At the DFT-PBEsol level, KHgBr<sub>3</sub> (Pm-3m) shows a density of states within about 0.2 eV of the Fermi level of 0.174 states/eV per atom.

According to DFT-r2SCAN, Cd<sub>5</sub>OS<sub>4</sub> (I-4m2) has a bulk modulus of 67 GPa.

According to DFT-PBEsol, Na<sub>2</sub>TlNbO<sub>4</sub> (I-42m) has a calculated band gap of 3.36 eV.

According to DFT (LDA), W3Mo2 (Fmmm) (-1.5% uniaxial strain along [001]) has a volume of 15.3 Å³ per atom.

At the SevenNet-0 (machine-learned potential) level, Zr<sub>2</sub>AgNi<sub>3</sub>In<sub>2</sub> (P-4m2) (remark: doubtful: it relaxed to a cell whose proportions differ from the given one's by over 8%) shows a lowest optical phonon at the zone centre (negative if imaginary) of 36.95 cm⁻¹.

At the MACE-MPA-0+D3(BJ) (machine-learned potential) level, C5H9NSe3S (P1) shows a formation energy of -0.05 eV per atom.

At the optB88-vdW level, BeAg2F4 (No. 121) shows a mean electron effective mass of 0.57 electron masses.

According to LDA (VWN), Sc<sub>2</sub>NbAs<sub>3</sub> (I4/mmm) has a density of states within about 0.2 eV of the Fermi level of 0.586 states/eV per atom.